| formula | space group | system | theory | E_vac − E_F [eV] |
|---|---|---|---|---|
| Cr2Y2Si2C(1 0 0) surface | C2/m | top layer Si, then Cr | r²SCAN | 4.4 |
| Ca2CoRhSn4 | Amm2 | (010) surface, ending in Ca2CoRhSn4 over Ca2CoRhSn4 | r²SCAN | 3.9 |
| InZnMg2(1 0 0) surface | P4/mmm | top layer a half-occupied layer of Mg, then ZnIn | r²SCAN | 3.8 |
| pyrite-type silicon diarsenide(1 0 0) surface | - | top layer As, then Si | r²SCAN | 4.8 |
| Bi8Se3(10-11) surface | R-3m | top layer Bi, then Bi and Se | r2SCAN+rVV10 | 4.1 |
| Sn8Fe7(0 0 1) surface | P2/m | top layer Sn, then Fe | r²SCAN | 4.5 |
| Sr2GaSi3 | Pmm2 | (001) surface, ending in Sr over Si, Si, Sr and Si | r²SCAN | 1.8 |
| InPt5P(1 0 1) surface | P4/mmm | top layer a half-occupied layer of Pt, then Pt and Pt | r²SCAN | 4.9 |
| InPtLi2(1 0 0) surface | F-43m | top layer LiIn, then LiPt | r²SCAN | 3.5 |
| PdSr2Sb2(0 0 1) surface | C2/m | top layer Sr, then Sb | r2SCAN+rVV10 | 3.5 |
| Ru2Y5(1 0 0) surface | C2/c | top layer Y, then Ru | r²SCAN | 2.6 |
| Rh2Zr6N(0 0 1) surface | C2/m | top layer Zr, then Rh | r²SCAN | 3.0 |